First-principles data

SnSi3O8 (Immm) / PET-OMAD-S (machine-learned potential) (remark: doubtful: the cell and its end members may not have kept one structure) / ΔH_mix relative to SnO₂ (P42/mnm) and SiO₂ (P42/mnm) 115.7 meV/atom
Sn₃SiO₈ (No. 71) / DFT (PBE) / ΔH_mix relative to SnO₂ (P42/mnm) and SiO₂ (P42/mnm) 89.81 meV/atom